Simulation summary

At the PBEsol+SOC level, a (111)-oriented NpH2 surface (Fm-3m) (8.9 Å film) (remark: not the ground state; doubtful: differences from other cells or methods may come from unequal k-meshes, smearings or other settings) shows a surface energy σ of 1.17 J/m2.

According to rMS-RPBEl, a (11-20)-oriented TaHfB4 surface (P6/mmm) (7.8 Å film) (remark: doubtful: it includes the strain energy of another functional's geometry) has a surface energy σ of 2.83 J/m2.

According to optB88-vdW, a (10-10)-oriented Cu4Ca2SiGe surface (P-3m1) (10.6 Å film) (remark: doubtful: it includes the strain energy of another functional's geometry) has a surface energy σ of 1.27 J/m2.

According to SevenNet-0 (machine-learned potential), a (110)-oriented Zn3Ni7 surface (C2/m) (10.3 Å film) has a surface energy σ of 1.83 J/m2.

At the PET-OMat-S (machine-learned potential) level, a (110)-oriented Ge4SeTe3 surface (P2/c) (10.4 Å film) (remark: doubtful: the cells may differ in a second way, such as a distortion that only some of them made, so their differences needn't come from the stated change) shows a surface energy σ of 0.13 J/m2.

At the LDA level, a (110)-oriented AlGa3Co4 surface (P4/mmm) (10.0 Å film) (remark: doubtful: it includes the strain energy of another functional's geometry) shows a surface energy σ of 2.13 J/m2.

At the SevenNet-l3i5 (machine-learned potential) level, a (11-20)-oriented AlZn2Ba surface (R-3m) (4.4 Å film) shows a surface energy σ of 0.51 J/m2.

According to r²SCAN, a (110)-oriented RuTaLiSi surface (F-43m) (6.4 Å film) has a surface energy σ of 2.29 J/m2.